Relaxed structures from a DFT study of interstitial Ti in Zn4SeS3 (P-43m)

They can include metastable forms and reference structures, such as a clean host or a free molecule. Learned potentials proposed many of the starting structures, and made any amorphous part.

A periodic cell (S18Se6TiZn24, charge +1, net moment 3 μB), relaxed in HSE06:
49
Lattice="-5.4591 -5.4591 5.4591 -5.4591 5.4591 5.4591 -5.4591 0 -10.9182" pbc="T T T"
S -8.195 -0.002 -8.174
Zn -6.891 1.395 -6.833
S -8.187 -2.765 -5.462
Se -5.461 0 -5.471
S -8.188 2.784 -5.46
Se -10.914 0.001 -5.45
Zn -6.845 -1.413 -4.064
Zn -9.483 1.394 -4.086
Zn -9.68 -3.917 -3.929
S -10.84 2.816 -2.819
S -5.449 -2.715 -2.732
S -13.674 0.028 -2.684
S -8.179 -0.004 -2.746
S -2.71 -0.014 -2.726
S -5.375 2.643 -2.651
S -10.993 -2.644 -2.645
Zn -12.153 1.546 -1.533
Zn -6.833 -4.038 -1.409
Zn -9.482 -1.377 -1.38
Zn -4.049 -1.403 -1.401
Zn -6.869 1.36 -1.369
Zn -9.484 4.106 -1.412
S -8.186 -2.738 -0.006
Ti -13.646 0.004 -0.003
Se -10.898 0.024 0.007
Se -5.459 -0.034 -0.001
S -8.202 2.731 -0.03
Zn -9.481 -4.1 1.381
Zn -6.868 -1.403 1.401
Zn -1.436 -1.376 1.378
Zn -9.506 1.433 1.421
Zn -4.047 1.359 1.367
Zn -6.886 4.07 1.358
Zn -12.135 -1.522 1.535
S -5.54 2.642 2.65
S -5.468 -2.716 2.731
S -13.619 0.026 2.683
S -8.208 -0.014 2.723
Zn -4.241 3.935 3.925
Zn -6.871 -4.027 4.036
Zn -9.489 -1.389 4.101
Zn -4.072 -1.412 4.062
Zn -6.895 1.359 4.076
Se -5.478 -5.436 5.449
S -8.173 -2.728 5.487
Se -10.918 0.005 5.458
S -8.189 2.72 5.463
Zn -6.891 -1.352 6.871
Zn -9.543 1.421 6.867

A periodic cell (S18Se6TiZn24, net moment 2 μB), relaxed in HSE06:
49
Lattice="-5.4591 -5.4591 5.4591 -5.4591 5.4591 5.4591 -5.4591 0 -10.9182" pbc="T T T"
Zn -6.874 1.376 -6.85
S -8.265 -2.839 -5.685
S -8.204 2.726 -5.508
Se -10.903 0.005 -5.436
Se -5.527 -0.031 -5.399
Zn -9.721 -4.053 -4.061
Zn -9.542 1.483 -4.075
Zn -4.098 1.372 -4.024
Zn -6.997 -1.164 -3.846
S -11.003 -2.714 -2.698
S -2.716 0.025 -2.716
S -10.953 2.763 -2.742
S -8.323 0.239 -2.587
Zn -8.7 -2.174 -2.213
Zn -12.303 1.316 -1.537
Zn -6.837 1.483 -1.364
Zn -3.962 -1.331 -1.308
Zn -9.599 3.994 -1.312
Zn -6.92 -3.924 -1.184
Se -10.947 0.039 0.047
Se -5.475 0.007 0
S -8.15 2.782 0.035
S -8.299 -2.654 0.139
Zn -12.317 -1.494 1.373
Zn -6.841 -1.406 1.418
Zn -1.425 -1.378 1.413
Zn -9.347 1.332 1.377
Zn -4.075 1.417 1.383
Zn -6.844 4.096 1.438
Ti -12.456 1.669 1.607
S -10.902 -2.719 2.744
S -5.452 -2.739 2.713
S -13.71 -0.15 2.709
S -2.75 0.022 2.712
S -5.463 2.729 2.728
S -8.117 -0.025 2.776
S -10.623 2.683 2.782
Zn -6.862 -4.027 4.05
Zn -9.522 -1.373 4.046
Zn -4.112 -1.345 4.001
Zn -6.833 1.412 4.086
S -8.21 -2.727 5.434
Se -10.936 0.011 5.448
Se -5.504 5.426 5.414
S -8.165 2.716 5.495
Zn -6.865 -1.426 6.821
Zn -9.527 1.392 6.848
S -8.213 -0.05 8.119
Zn -9.518 -1.396 9.492

A periodic cell (S18Se6TiZn24, charge -2), relaxed in HSE06:
49
Lattice="-5.4591 -5.4591 5.4591 -5.4591 5.4591 5.4591 -5.4591 0 -10.9182" pbc="T T T"
Zn -6.846 -1.345 -9.509
Zn -6.901 1.337 -6.866
S -8.125 -2.825 -5.808
S -8.233 2.685 -5.537
Se -10.894 -5.387 -5.408
Se -10.902 -0.029 -5.435
Se -5.496 -0.03 -5.427
Zn -9.536 1.475 -4.073
Zn -4.059 1.326 -4.013
Zn -9.668 -3.88 -3.872
Zn -7.011 -1.221 -3.881
S -10.932 2.764 -2.776
S -2.679 -0.002 -2.682
S -5.407 2.683 -2.708
S -11.189 -2.606 -2.627
S -8.327 0.263 -2.584
Zn -8.692 -2.199 -2.241
Zn -12.256 1.287 -1.586
Zn -4.005 -1.404 -1.364
Zn -14.983 -1.343 -1.374
Zn -6.838 1.474 -1.374
Zn -9.54 4.011 -1.357
Zn -7.065 -3.855 -1.221
Se -5.474 -0.022 -0.004
S -8.113 2.77 0.033
Se -10.973 0.056 0.066
S -8.355 -2.58 0.26
Zn -12.257 -1.584 1.317
Zn -9.328 1.306 1.345
Zn -4.091 1.416 1.375
Zn -6.824 4.104 1.419
Zn -6.84 -1.407 1.462
Ti -12.604 1.711 1.717
S -5.451 -2.74 2.731
S -13.605 -0.354 2.657
S -2.783 0.007 2.685
S -10.545 2.651 2.691
S -5.45 2.75 2.749
S -8.098 -0.013 2.811
Zn -4.059 -1.405 4.041
Zn -9.577 -1.334 4.028
Zn -6.841 -4.044 4.079
Zn -6.819 1.418 4.111
S -8.261 -2.728 5.393
Se -10.982 0.073 5.421
S -8.143 2.738 5.508
Zn -6.955 -1.425 6.797
Zn -9.552 1.413 6.826
S -8.263 -0.031 8.094

A periodic cell (S18Se6TiZn24, charge -4), relaxed in HSE06:
49
Lattice="-5.4591 -5.4591 5.4591 -5.4591 5.4591 5.4591 -5.4591 0 -10.9182" pbc="T T T"
Zn -6.943 1.325 -6.847
S -8.278 -2.784 -5.69
S -8.271 2.704 -5.527
Se -10.906 -5.307 -5.362
Se -10.934 0.034 -5.394
Se -5.587 -0.029 -5.373
Zn -9.581 1.55 -4.023
Zn -9.665 -3.757 -3.745
Zn -7.21 -1.213 -3.704
S -2.763 0.012 -2.697
S -11.008 2.839 -2.733
S -11.25 -2.595 -2.582
S -8.398 0.355 -2.534
Zn -8.443 -2.573 -1.845
Zn -12.357 1.404 -1.525
Zn -6.843 1.579 -1.424
Zn -15.024 -1.291 -1.313
Zn -9.575 4.101 -1.328
Zn -6.295 -3.661 -1.214
Zn -4.554 -1.833 -0.965
Se -5.503 0.203 0.024
S -8.14 2.817 -0.005
Se -11.075 0.157 0.083
S -8.789 -2.167 0.366
Zn -6.52 -2.055 0.661
Zn -12.264 -1.574 1.315
Zn -9.178 1.156 1.296
Zn -9.473 -4.093 1.366
Zn -1.431 -1.27 1.4
Zn -4.111 1.546 1.401
Zn -6.914 4.136 1.451
Ti -12.571 1.725 1.756
S -10.415 2.726 2.388
S -13.665 -0.336 2.596
S -10.86 -2.742 2.718
S -5.486 -2.742 2.702
S -2.859 0.031 2.701
S -7.949 -0.083 2.75
S -5.487 2.824 2.812
Zn -9.425 -1.371 3.927
Zn -6.869 -4.089 4.002
Zn -4.175 -1.371 4.03
Zn -6.892 1.417 4.08
S -8.185 -2.729 5.398
Se -10.836 -0.134 5.45
S -8.125 2.732 5.552
Zn -6.96 -1.4 6.824
Zn -9.564 1.387 6.843
S -8.26 -0.011 8.161

A periodic cell (S18Se6TiZn24, charge -3, net moment 1 μB), relaxed in HSE06:
49
Lattice="-5.4591 -5.4591 5.4591 -5.4591 5.4591 5.4591 -5.4591 0 -10.9182" pbc="T T T"
Zn -6.859 1.376 -6.863
S -8.33 -2.873 -5.609
S -8.219 2.732 -5.533
Se -10.892 0.058 -5.403
Se -5.632 -0.018 -5.346
Zn -9.746 -4.098 -4.075
Zn -12.257 -1.433 -4.068
Zn -9.544 1.559 -4.024
Zn -7.198 -1.208 -3.706
S -10.952 -2.739 -2.682
S -2.811 0.05 -2.697
S -11.012 2.825 -2.715
S -8.386 0.344 -2.523
Zn -8.512 -2.491 -1.887
Zn -12.352 1.381 -1.492
Zn -6.843 1.581 -1.401
Zn -9.634 4.096 -1.277
Zn -6.351 -3.605 -1.159
Zn -4.574 -1.838 -0.903
Se -0.127 -0.014 -0.077
Se -5.497 0.22 0.037
S -8.151 2.849 -0.012
Se -11.022 0.141 0.082
S -8.774 -2.195 0.364
Zn -6.518 -2.016 0.731
Zn -12.316 -1.477 1.345
Zn -9.216 1.26 1.349
Zn -9.537 -4.06 1.401
Zn -1.48 -1.331 1.42
Zn -4.089 1.543 1.395
Zn -6.944 4.168 1.473
Ti -12.443 1.696 1.774
S -10.421 2.924 2.378
S -13.845 -0.204 2.557
S -10.921 -2.661 2.741
S -5.424 -2.746 2.721
S -8.003 -0.052 2.749
S -2.805 0.057 2.725
S -5.51 2.79 2.774
Zn -6.925 -4.024 3.946
Zn -9.436 -1.347 3.979
Zn -4.132 -1.35 4.042
Zn -6.898 1.408 4.079
S -8.139 -2.694 5.442
Se -10.867 -0.113 5.476
S -8.154 2.68 5.571
Zn -9.529 1.312 6.885
S -8.171 -0.085 8.169
Zn -9.549 -1.373 9.525

A periodic cell (S18Se6TiZn24, charge -1, net moment 3 μB), relaxed in HSE06 with forces of up to 0.19 eV/Å left:
49
Lattice="-5.4591 -5.4591 5.4591 -5.4591 5.4591 5.4591 -5.4591 0 -10.9182" pbc="T T T"
Zn -6.865 -1.376 -9.477
Zn -6.867 1.386 -6.864
S -8.276 -2.848 -5.72
S -8.202 2.73 -5.522
Se -10.9 0.011 -5.436
Se -5.516 -0.022 -5.423
Zn -9.654 -4.053 -4.061
Zn -9.536 1.499 -4.067
Zn -4.101 1.374 -4.019
Zn -6.986 -1.17 -3.864
S -11.01 -2.718 -2.719
S -2.713 0.04 -2.694
S -10.97 2.733 -2.721
S -8.315 0.254 -2.597
Zn -8.673 -2.2 -2.236
Zn -12.31 1.282 -1.49
Zn -6.844 1.497 -1.374
Zn -3.958 -1.346 -1.311
Zn -9.589 3.989 -1.329
Zn -6.941 -3.935 -1.219
Se -10.897 0.004 0.016
Se -5.473 0.014 -0.002
S -8.153 2.773 0.042
S -8.304 -2.656 0.16
Zn -12.311 -1.451 1.352
Zn -6.857 -1.401 1.413
Zn -9.382 1.329 1.38
Zn -4.086 1.426 1.388
Zn -6.867 4.097 1.442
Ti -12.435 1.678 1.633
S -10.903 -2.707 2.741
S -5.455 -2.719 2.708
S -13.743 -0.208 2.688
S -2.761 0.028 2.706
S -5.484 2.729 2.74
S -8.124 -0.024 2.78
S -10.587 2.717 2.771
Zn -4.093 -1.356 4.014
Zn -6.844 -4.017 4.055
Zn -9.536 -1.365 4.051
Zn -6.855 1.412 4.102
S -8.218 -2.727 5.43
Se -5.504 5.432 5.427
Se -10.951 0.007 5.459
S -8.16 2.728 5.529
Zn -6.866 -1.428 6.821
Zn -9.538 1.389 6.859
S -8.22 -0.061 8.118
Zn -9.529 -1.393 9.5

A periodic cell (S18Se6TiZn24, charge -1, net moment 1 μB), relaxed in HSE06:
49
Lattice="-5.4591 -5.4591 5.4591 -5.4591 5.4591 5.4591 -5.4591 0 -10.9182" pbc="T T T"
Zn -6.884 -1.389 -9.488
Zn -6.849 1.36 -6.858
S -8.315 -2.957 -5.725
S -8.21 2.7 -5.545
Se -10.881 0.002 -5.431
Se -5.503 -0.024 -5.401
Zn -9.717 -4.083 -4.061
Zn -9.531 1.496 -4.054
Zn -4.092 1.382 -4.009
Zn -7.002 -1.193 -3.836
S -11.005 -2.72 -2.717
S -2.708 0.036 -2.705
S -10.964 2.758 -2.726
S -8.322 0.272 -2.564
Zn -8.68 -2.191 -2.206
Zn -12.299 1.275 -1.541
Zn -6.837 1.494 -1.356
Zn -3.957 -1.346 -1.319
Zn -9.567 4.028 -1.338
Zn -7.012 -3.844 -1.22
Se -5.466 0.006 0.003
S -8.138 2.799 0.035
Se -10.944 0.056 0.059
S -8.328 -2.582 0.233
Zn -12.299 -1.522 1.322
Zn -9.334 1.34 1.376
Zn -4.073 1.415 1.386
Zn -6.844 4.119 1.43
Zn -6.823 -1.394 1.453
Ti -12.492 1.725 1.672
S -13.736 -0.228 2.583
S -5.433 -2.735 2.724
S -2.751 0.016 2.717
S -5.468 2.733 2.723
S -10.907 -2.714 2.753
S -8.098 -0.01 2.797
S -10.533 2.66 2.803
Zn -6.859 -4.016 4.043
Zn -4.069 -1.375 4.038
Zn -9.55 -1.334 4.046
Zn -6.828 1.419 4.105
S -8.228 -2.718 5.417
Se -10.989 0.058 5.422
Se -5.534 5.412 5.411
S -8.157 2.714 5.517
Zn -6.865 -1.438 6.803
Zn -9.546 1.381 6.832
S -8.221 -0.071 8.089
Zn -9.523 -1.391 9.492

A periodic cell (S18Se6TiZn24, charge +4), relaxed in DD-RSH-CAM with forces of up to 0.17 eV/Å left:
49
Lattice="-5.4591 -5.4591 5.4591 -5.4591 5.4591 5.4591 -5.4591 0 -10.9182" pbc="T T T"
Zn -6.926 1.42 -6.863
Se -5.421 0.101 -5.494
S -8.224 2.742 -5.469
S -8.116 -2.757 -5.355
Se -10.9 -0.018 -5.408
Zn -9.53 1.423 -4.085
Zn -9.839 -4.011 -4.042
Zn -6.861 -1.067 -4.037
S -5.55 -2.758 -2.774
S -10.894 2.782 -2.761
S -11.002 -2.641 -2.672
S -2.706 0.02 -2.744
S -8.227 0.102 -2.659
Zn -12.319 1.407 -1.65
Zn -9.399 -1.497 -1.523
Zn -6.804 1.424 -1.348
Zn -3.81 -1.185 -1.174
Zn -9.671 3.897 -1.206
Zn -6.877 -4.014 -1.065
Se -5.471 -0.011 0.022
Se -0.03 -0.004 -0.036
Se -10.925 0.057 0.042
S -8.118 2.787 0.02
S -8.256 -2.643 0.085
Zn -12.307 -1.631 1.405
Zn -1.416 -1.373 1.38
Ti -12.294 1.4 1.396
Zn -9.235 1.413 1.441
Zn -4.068 1.435 1.389
Zn -9.518 -4.044 1.476
Zn -6.832 -1.379 1.454
Zn -6.787 4.084 1.478
S -5.462 -2.749 2.729
S -2.707 0.026 2.701
S -13.595 0.115 2.69
S -10.894 -2.717 2.784
S -8.134 0.002 2.799
S -5.434 2.723 2.755
Zn -4.263 -1.173 3.826
Zn -6.878 -4.017 4.067
Zn -9.489 -1.377 4.084
Zn -6.791 1.419 4.103
S -8.205 -2.728 5.453
Se -10.883 -0.011 5.492
S -8.155 2.704 5.48
Zn -6.931 -1.38 6.816
Zn -9.52 1.432 6.858
S -8.225 0.002 8.171
Zn -9.532 -1.382 9.506

A periodic cell (S18Se6TiZn24, charge +3, net moment 1 μB), relaxed in DD-RSH-CAM:
49
Lattice="-5.4591 -5.4591 5.4591 -5.4591 5.4591 5.4591 -5.4591 0 -10.9182" pbc="T T T"
S -8.176 -0.001 -8.167
Zn -6.892 1.395 -6.83
S -8.188 -2.848 -5.461
Se -10.895 0.009 -5.455
Se -5.48 0.006 -5.466
S -8.186 2.896 -5.462
Zn -9.481 1.395 -4.091
Zn -6.832 -1.408 -4.034
Zn -9.704 -3.825 -3.847
S -10.796 2.872 -2.869
S -8.198 0.001 -2.752
S -5.448 -2.711 -2.728
S -2.675 -0.036 -2.696
S -11.035 -2.589 -2.595
S -13.683 0.039 -2.591
S -5.331 2.582 -2.597
Zn -12.131 1.64 -1.617
Zn -6.806 -4.009 -1.384
Zn -9.475 -1.364 -1.368
Zn -4.035 -1.413 -1.39
Zn -9.49 4.127 -1.402
Zn -6.869 1.326 -1.341
S -8.233 2.72 -0.058
S -8.217 -2.75 -0.011
Se -5.459 -0.07 0
Se -16.268 0.041 -0.017
Ti -13.643 0.008 -0.004
Se -11.025 0.039 0.013
Zn -4.047 1.326 1.342
Zn -6.909 4.057 1.337
Zn -9.455 -4.14 1.402
Zn -6.883 -1.413 1.391
Zn -1.439 -1.361 1.364
Zn -9.504 1.46 1.44
Zn -12.091 -1.601 1.631
S -13.609 0.04 2.588
S -5.586 2.582 2.596
S -5.468 -2.711 2.727
S -8.243 -0.035 2.695
Zn -4.286 3.857 3.83
Zn -6.872 -4 4.018
Zn -4.085 -1.407 4.033
Zn -9.468 -1.402 4.122
Zn -6.922 1.319 4.056
S -8.144 -2.739 5.516
Se -10.918 -0.01 5.459
S -8.157 2.71 5.469
Zn -9.571 1.451 6.841
Zn -6.884 -1.333 6.859

A periodic cell (S18Se6TiZn24, charge +2, net moment 2 μB), relaxed in DD-RSH-CAM:
49
Lattice="-5.4591 -5.4591 5.4591 -5.4591 5.4591 5.4591 -5.4591 0 -10.9182" pbc="T T T"
S -8.186 0.002 -8.167
Zn -6.893 1.398 -6.827
S -8.193 -2.794 -5.463
Se -5.468 0.006 -5.472
S -8.197 2.852 -5.469
Se -10.911 0.006 -5.445
Zn -6.832 -1.409 -4.053
Zn -9.482 1.397 -4.092
Zn -9.699 -3.859 -3.889
S -8.184 0 -2.76
S -10.816 2.848 -2.847
S -5.444 -2.716 -2.735
S -2.688 -0.025 -2.702
S -11.018 -2.609 -2.612
S -13.694 0.026 -2.615
S -5.352 2.608 -2.628
Zn -12.123 1.597 -1.555
Zn -6.811 -4.029 -1.4
Zn -9.464 -1.37 -1.376
Zn -4.041 -1.414 -1.395
Zn -6.868 1.341 -1.359
Zn -9.485 4.119 -1.412
S -8.216 2.729 -0.052
S -8.196 -2.753 -0.013
Se -5.459 -0.057 -0.004
Se -16.335 0.025 -0.019
Ti -13.646 0.013 0
Se -10.927 0.031 0
Zn -4.048 1.337 1.35
Zn -6.903 4.07 1.342
Zn -9.462 -4.125 1.395
Zn -6.878 -1.41 1.393
Zn -1.435 -1.361 1.368
Zn -9.499 1.444 1.423
Zn -12.094 -1.55 1.566
S -13.615 0.037 2.639
S -5.587 2.592 2.606
S -5.473 -2.708 2.731
S -8.23 -0.031 2.708
Zn -4.298 3.865 3.871
Zn -6.866 -4.012 4.04
Zn -4.086 -1.402 4.047
Zn -9.481 -1.4 4.111
Zn -6.921 1.33 4.069
S -8.158 -2.729 5.51
Se -10.91 -0.001 5.464
S -8.175 2.713 5.474
Zn -6.898 -1.333 6.881
Zn -9.555 1.435 6.87

A periodic cell (S18Se6TiZn24, charge +1, net moment 3 μB), relaxed in DD-RSH-CAM:
49
Lattice="-5.4591 -5.4591 5.4591 -5.4591 5.4591 5.4591 -5.4591 0 -10.9182" pbc="T T T"
S -8.194 -0.003 -8.17
Zn -6.894 1.399 -6.829
S -8.187 -2.775 -5.462
Se -5.463 0 -5.472
S -8.188 2.799 -5.46
Se -10.911 0.001 -5.449
Zn -6.847 -1.417 -4.067
Zn -9.48 1.399 -4.091
Zn -9.684 -3.913 -3.925
S -10.835 2.824 -2.826
S -5.448 -2.715 -2.733
S -13.676 0.031 -2.672
S -8.18 -0.004 -2.75
S -2.706 -0.017 -2.723
S -10.998 -2.636 -2.637
S -5.37 2.636 -2.645
Zn -12.15 1.55 -1.537
Zn -6.834 -4.039 -1.412
Zn -9.483 -1.371 -1.375
Zn -4.048 -1.406 -1.401
Zn -6.869 1.356 -1.368
Zn -9.482 4.113 -1.418
S -8.188 -2.741 -0.008
Ti -13.646 0.006 -0.002
Se -10.906 0.027 0.008
Se -5.459 -0.039 -0.001
S -8.206 2.732 -0.037
Zn -9.48 -4.105 1.382
Zn -6.869 -1.406 1.401
Zn -1.435 -1.37 1.374
Zn -9.507 1.432 1.418
Zn -4.047 1.355 1.367
Zn -6.888 4.067 1.355
Zn -12.132 -1.524 1.538
S -5.546 2.635 2.643
S -5.468 -2.715 2.732
S -13.617 0.029 2.67
S -8.211 -0.017 2.72
Zn -4.244 3.933 3.922
Zn -6.87 -4.028 4.04
Zn -9.488 -1.392 4.104
Zn -4.07 -1.416 4.065
Zn -6.896 1.354 4.075
Se -5.469 -5.433 5.448
S -8.169 -2.728 5.494
Se -10.918 0.005 5.458
S -8.187 2.718 5.465
Zn -6.893 -1.345 6.876
Zn -9.542 1.42 6.87

A periodic cell (S18Se6TiZn24, net moment 2 μB), relaxed in DD-RSH-CAM:
49
Lattice="-5.4591 -5.4591 5.4591 -5.4591 5.4591 5.4591 -5.4591 0 -10.9182" pbc="T T T"
Zn -6.875 1.37 -6.844
S -8.26 -2.83 -5.683
S -8.206 2.726 -5.507
Se -10.9 0.002 -5.434
Se -5.535 -0.043 -5.393
Zn -9.719 -4.045 -4.059
Zn -9.546 1.488 -4.073
Zn -4.104 1.365 -4.025
Zn -6.999 -1.18 -3.835
S -11.011 -2.709 -2.688
S -2.715 0.028 -2.718
S -10.957 2.771 -2.743
S -8.33 0.242 -2.58
Zn -8.732 -2.149 -2.188
Zn -12.296 1.306 -1.543
Zn -6.838 1.486 -1.36
Zn -3.956 -1.333 -1.31
Zn -9.596 3.992 -1.312
Zn -6.922 -3.909 -1.194
Se -10.924 0.015 0.024
Se -5.477 0.002 -0.003
S -8.146 2.789 0.04
S -8.312 -2.648 0.143
Zn -12.313 -1.496 1.37
Zn -6.841 -1.407 1.418
Zn -1.428 -1.373 1.411
Zn -9.338 1.32 1.369
Zn -4.079 1.417 1.38
Zn -6.839 4.101 1.44
Ti -12.427 1.637 1.574
S -10.902 -2.72 2.745
S -5.452 -2.742 2.713
S -13.709 -0.137 2.721
S -2.751 0.027 2.709
S -5.463 2.73 2.728
S -8.11 -0.026 2.784
S -10.62 2.684 2.783
Zn -9.524 -1.37 4.046
Zn -4.11 -1.345 3.997
Zn -6.862 -4.025 4.051
Zn -6.829 1.413 4.09
S -8.214 -2.726 5.434
Se -10.943 0.018 5.44
Se -5.502 5.43 5.416
S -8.164 2.714 5.497
Zn -6.867 -1.427 6.819
Zn -9.531 1.39 6.845
S -8.218 -0.051 8.115
Zn -9.518 -1.396 9.493

A periodic cell (S18Se6TiZn24, charge -1, net moment 1 μB), relaxed in DD-RSH-CAM:
49
Lattice="-5.4591 -5.4591 5.4591 -5.4591 5.4591 5.4591 -5.4591 0 -10.9182" pbc="T T T"
Zn -6.886 -1.392 -9.486
Zn -6.838 1.35 -6.863
S -8.316 -2.982 -5.717
S -8.207 2.69 -5.556
Se -10.871 0.005 -5.43
Se -5.503 -0.027 -5.394
Zn -9.734 -4.112 -4.083
Zn -9.526 1.504 -4.052
Zn -4.096 1.388 -4.01
Zn -6.999 -1.191 -3.825
S -10.997 -2.726 -2.725
S -2.712 0.041 -2.708
S -10.963 2.764 -2.722
S -8.334 0.275 -2.547
Zn -8.709 -2.173 -2.196
Zn -12.29 1.26 -1.549
Zn -3.95 -1.344 -1.315
Zn -6.838 1.498 -1.345
Zn -9.563 4.034 -1.341
Zn -7.014 -3.814 -1.206
Se -5.466 0.002 0.003
S -8.141 2.809 0.039
Se -10.93 0.048 0.055
S -8.348 -2.551 0.244
Zn -12.295 -1.528 1.308
Zn -9.325 1.334 1.376
Zn -4.074 1.415 1.381
Zn -6.842 4.123 1.435
Zn -6.819 -1.389 1.465
Ti -12.477 1.707 1.666
S -13.748 -0.228 2.562
S -5.425 -2.735 2.728
S -2.752 0.018 2.715
S -5.466 2.734 2.718
S -10.913 -2.711 2.759
S -8.093 -0.007 2.814
S -10.532 2.656 2.817
Zn -6.867 -4.006 4.037
Zn -4.056 -1.382 4.047
Zn -9.558 -1.325 4.047
Zn -6.818 1.426 4.111
S -8.233 -2.714 5.416
Se -11.002 0.068 5.418
Se -5.552 5.397 5.386
S -8.156 2.71 5.521
Zn -6.855 -1.44 6.792
Zn -9.549 1.376 6.831
S -8.219 -0.078 8.077
Zn -9.515 -1.395 9.484

A periodic cell (S18Se6TiZn24, charge -2), relaxed in DD-RSH-CAM with forces of up to 0.14 eV/Å left:
49
Lattice="-5.4591 -5.4591 5.4591 -5.4591 5.4591 5.4591 -5.4591 0 -10.9182" pbc="T T T"
Zn -6.848 -1.341 -9.51
Zn -6.895 1.331 -6.868
S -8.118 -2.837 -5.8
S -8.235 2.678 -5.543
Se -10.893 -5.382 -5.406
Se -10.897 -0.033 -5.433
Se -5.495 -0.037 -5.429
Zn -9.539 1.475 -4.072
Zn -4.056 1.318 -4.018
Zn -9.67 -3.882 -3.871
Zn -7.013 -1.219 -3.878
S -10.932 2.771 -2.778
S -2.678 -0.004 -2.68
S -5.403 2.674 -2.708
S -11.184 -2.591 -2.613
S -8.341 0.262 -2.568
Zn -8.72 -2.176 -2.214
Zn -12.248 1.275 -1.595
Zn -4.01 -1.412 -1.371
Zn -14.98 -1.339 -1.37
Zn -6.838 1.474 -1.371
Zn -9.533 4.011 -1.363
Zn -7.069 -3.856 -1.218
Se -5.474 -0.026 -0.008
S -8.109 2.777 0.035
Se -10.972 0.053 0.066
S -8.372 -2.563 0.257
Zn -12.249 -1.596 1.308
Zn -9.32 1.296 1.338
Zn -4.096 1.418 1.373
Zn -6.819 4.107 1.422
Zn -6.838 -1.406 1.459
Ti -12.611 1.716 1.723
S -13.595 -0.348 2.648
S -5.449 -2.741 2.731
S -2.787 0.008 2.683
S -10.553 2.638 2.686
S -8.089 -0.013 2.818
S -5.447 2.753 2.752
Zn -4.051 -1.411 4.046
Zn -9.582 -1.329 4.023
Zn -6.841 -4.04 4.08
Zn -6.812 1.421 4.116
S -8.267 -2.727 5.388
Se -10.986 0.078 5.418
S -8.142 2.74 5.506
Zn -6.953 -1.427 6.791
Zn -9.552 1.417 6.821
S -8.268 -0.033 8.086

A periodic cell (S18Se6TiZn24, charge -3, net moment 1 μB), relaxed in DD-RSH-CAM:
49
Lattice="-5.4591 -5.4591 5.4591 -5.4591 5.4591 5.4591 -5.4591 0 -10.9182" pbc="T T T"
Zn -6.857 1.381 -6.866
S -8.316 -2.861 -5.602
S -8.221 2.728 -5.531
Se -10.883 0.065 -5.396
Se -5.64 -0.018 -5.346
Zn -9.755 -4.089 -4.09
Zn -12.248 -1.424 -4.063
Zn -9.541 1.562 -4.011
Zn -7.178 -1.211 -3.715
S -10.937 -2.725 -2.67
S -2.836 0.025 -2.667
S -11.018 2.836 -2.716
S -8.403 0.317 -2.505
Zn -8.528 -2.469 -1.878
Zn -12.351 1.377 -1.502
Zn -6.851 1.571 -1.402
Zn -9.636 4.092 -1.274
Zn -6.345 -3.608 -1.151
Zn -4.554 -1.805 -0.929
Se -0.132 -0.009 -0.082
Se -5.493 0.233 0.044
S -8.149 2.852 -0.015
Se -11.016 0.125 0.059
S -8.786 -2.195 0.384
Zn -6.525 -1.979 0.756
Zn -12.313 -1.481 1.339
Zn -9.204 1.238 1.326
Zn -9.542 -4.074 1.411
Zn -1.484 -1.326 1.415
Zn -4.087 1.56 1.399
Zn -6.952 4.162 1.488
Ti -12.427 1.663 1.765
S -10.411 2.92 2.358
S -13.866 -0.205 2.547
S -10.927 -2.67 2.741
S -5.425 -2.745 2.734
S -7.981 -0.073 2.736
S -2.807 0.065 2.722
S -5.51 2.794 2.785
Zn -6.936 -4.026 3.945
Zn -9.431 -1.356 3.972
Zn -4.127 -1.346 4.048
Zn -6.893 1.401 4.076
S -8.13 -2.689 5.448
Se -10.871 -0.135 5.477
S -8.149 2.679 5.561
Zn -9.546 1.322 6.867
S -8.181 -0.078 8.159
Zn -9.546 -1.365 9.53

A periodic cell (S18Se6TiZn24, charge -4), relaxed in DD-RSH-CAM:
49
Lattice="-5.4591 -5.4591 5.4591 -5.4591 5.4591 5.4591 -5.4591 0 -10.9182" pbc="T T T"
Zn -6.938 1.331 -6.854
S -8.266 -2.779 -5.681
S -8.272 2.696 -5.519
Se -10.907 -5.307 -5.361
Se -10.928 0.033 -5.39
Se -5.581 -0.026 -5.378
Zn -9.578 1.543 -4.008
Zn -9.667 -3.774 -3.772
Zn -7.176 -1.206 -3.73
S -2.781 -0.013 -2.672
S -5.415 2.698 -2.729
S -11.009 2.845 -2.737
S -11.223 -2.579 -2.561
S -8.416 0.325 -2.514
Zn -8.482 -2.519 -1.859
Zn -12.364 1.401 -1.546
Zn -6.86 1.565 -1.416
Zn -15.006 -1.28 -1.307
Zn -9.57 4.094 -1.333
Zn -6.316 -3.643 -1.201
Zn -4.522 -1.784 -1.012
Se -5.496 0.217 0.038
S -8.147 2.814 0.002
Se -11.089 0.155 0.062
S -8.796 -2.164 0.383
Zn -6.522 -2.009 0.685
Zn -12.251 -1.581 1.308
Zn -9.169 1.11 1.274
Zn -9.471 -4.098 1.377
Zn -1.436 -1.269 1.399
Zn -4.108 1.567 1.41
Zn -6.915 4.124 1.462
Ti -12.565 1.717 1.756
S -10.408 2.683 2.385
S -13.668 -0.335 2.587
S -5.489 -2.747 2.711
S -2.86 0.034 2.702
S -7.924 -0.103 2.754
S -5.481 2.829 2.829
Zn -9.427 -1.38 3.922
Zn -6.878 -4.091 4.006
Zn -4.174 -1.377 4.038
Zn -6.885 1.413 4.085
S -8.172 -2.723 5.408
Se -10.858 -0.147 5.436
S -8.121 2.735 5.545
Zn -6.946 -1.393 6.838
Zn -9.597 1.402 6.801
S -8.278 0.002 8.138
